{"compound": "cubic BaNiH3", "space_group": "Pm-3m", "method": "r2SCAN, for the best-conducting or the mean polarisation", "Epl of the lowest plasmon mode (best-conducting or average polarization) [eV]": 1.57}
{"compound": "rhombohedral Li2BaY4Te6", "space_group": "R3m", "method": "r2SCAN, for the best-conducting or the mean polarisation", "remark": "above a zero of ε1 at 1.82 eV that is too damped to count", "Epl of the lowest plasmon mode (best-conducting or average polarization) [eV]": 14.25}
{"compound": "cubic BaHg", "space_group": "Pm-3m", "method": "r2SCAN+rVV10, for the best-conducting or the mean polarisation", "Epl of the lowest plasmon mode (best-conducting or average polarization) [eV]": 3.73}
{"compound": "tetragonal Ti2Ni2Sn", "space_group": "P4_2/mnm", "method": "r2SCAN, for the best-conducting or the mean polarisation", "remark": "above a zero of ε1 at 0.24 eV that is too damped to count", "Epl of the lowest plasmon mode (best-conducting or average polarization) [eV]": 16.38}